DFT results

compound; symmetry; method; vib. free energy (50 K) [meV atom⁻¹]; vib. free energy (100 K) [meV atom⁻¹]; vib. free energy (200 K) [meV atom⁻¹]; vib. free energy (298 K) [meV atom⁻¹]; vib. free energy (600 K) [meV atom⁻¹]; vib. free energy (1000 K) [meV atom⁻¹]
Ba2CoF6; Cmce; r2SCAN+U; 38; 35; 20; -6; -127; -346
MnPtPaO6; C2/c; DFT-r2SCAN; 65; 63; 54; 37; -50; -221
SrHgO2; R-3m; DFT-r2SCAN; 45; 41; 22; -5; -130; -353
MgTiNi2Bi2; I-42d; DFT-r2SCAN; 31; 27; 8; -21; -155; -391
CuMgRhF6; P42nm; DFT-r2SCAN; 50; 48; 36; 16; -87; -280
BaPd2As2; I4/mmm; DFT-r2SCAN; 22; 16; -9; -46; -203; -472
Ho2SiO4S; Pbcm; DFT-r2SCAN; 71; 69; 59; 41; -48; -220
CuMo2SbO8; C2/c; DFT-r2SCAN; 66; 64; 54; 36; -55; -230
La3MgAlS7; P63; DFT-r2SCAN; 38; 35; 19; -7; -129; -349
melilite Sr2CoSi2O7; -; r2SCAN+U; 77; 75; 65; 48; -38; -205
Tb7MnBr12; R-3; r2SCAN+rVV10; 18; 11; -18; -59; -229; -515
Ba2Mn(OH)6; P21/c; r2SCAN+U; 149; 147; 137; 120; 38; -119
Mn6Si2B; P-62m; DFT-r2SCAN; 50; 48; 38; 19; -79; -266
CaSn2O5; Cmcm; DFT-r2SCAN; 66; 64; 55; 39; -47; -217
Cs3Fe2F9; P63/mmc; r2SCAN+U; 40; 36; 16; -12; -142; -371
RhAsP; P21/c; DFT-r2SCAN; 47; 46; 35; 14; -87; -281
CuInSeS; R3m; DFT-r2SCAN; 28; 23; 0.0; -34; -180; -433
Pb2HgO2Cl2; C2/m; r2SCAN+rVV10; 31; 25; 0.0; -36; -187; -445
PbFeGe3O7(OH)2·H2O; P21/m; r2SCAN+U; 121; 119; 111; 97; 22; -127
antiperovskite Ca3SnO; Pm-3m; DFT-r2SCAN; 35; 32; 16; -11; -136; -360
CuZrF6; P-1; DFT-r2SCAN; 49; 46; 31; 8; -103; -308
Gd(NO3)(OH)2; P21; r2SCAN+rVV10; 138; 137; 129; 115; 44; -97
IrSbP; P21/c; DFT-r2SCAN; 42; 39; 25; 2; -112; -322
Ba2OTe; Cmcm; r2SCAN+rVV10; 23; 16; -12; -51; -214; -490